First-principles data

Compound, Space group, System, Functional, Remark, Result
MgCd2TeSe2, "C2/m, No. 12", -, GGA-PBEsol, -, V/N 23.3 Å3/atom
Na3BiS4, I-43m, -, DFT-LDA, -, average electron effective mass 0.59 m_e
Mg2Pd3Sb, "P-3m1, No. 164", -1.2% (0001) biaxial strain, GGA-PBEsol, -, calculated band gap 0.00 eV
Mg2LiInSe4, "Cm, No. 8", -, GGA-PBEsol, doubtful, static dielectric constant 8.7